DFT (r2SCAN) gives SrPdGe [I4₁md, #109] a wavelength (dip in reflectance) of 410 nm and a reflectance (dip in reflectance) of 40 %. DFT (r2SCAN) gives La₂Al₃Si [Pmm2, #25] a wavelength (dip in reflectance) of 460 nm and a reflectance (dip in reflectance) of 45 %. DFT (r2SCAN) gives Y₂Ag₂Au [I4/mmm, #139] a wavelength (dip in reflectance) of 450 nm and a reflectance (dip in reflectance) of 41 %. DFT (r2SCAN) gives MgNiPdAl [F-43m] a wavelength (dip in reflectance) of 410 nm and a reflectance (dip in reflectance) of 40 %. DFT (r2SCAN) predicts that Zr4CoPd [P4/mcc] has a wavelength (dip in reflectance) of 470 nm and a reflectance (dip in reflectance) of 52 %. DFT (r2SCAN) gives Sc2PtGe2 [P4/mbm] a wavelength (dip in reflectance) of 630 nm and a reflectance (dip in reflectance) of 45 %. DFT (r2SCAN) predicts that La2YAl2 [P4/mbm] has a wavelength (dip in reflectance) of 620 nm and a reflectance (dip in reflectance) of 47 %. DFT (r2SCAN) gives La4Mg3Pd [P4/mmm] a wavelength (dip in reflectance) of 520 nm and a reflectance (dip in reflectance) of 51 %. DFT (r2SCAN) gives Sc₂Zn₅Ga [Cmcm, #63] a wavelength (dip in reflectance) of 440 nm and a reflectance (dip in reflectance) of 42 %. DFT (r2SCAN) gives HfZrTa4 [F-43m] a wavelength (dip in reflectance) of 670 nm and a reflectance (dip in reflectance) of 52 %. DFT (r2SCAN) gives Mg₃Pt₁₂Al [P4/mmm, #123] a wavelength (dip in reflectance) of 650 nm and a reflectance (dip in reflectance) of 59 %. DFT (r2SCAN) gives ScTl [P4/mmm] a wavelength (dip in reflectance) of 720 nm and a reflectance (dip in reflectance) of 49 %.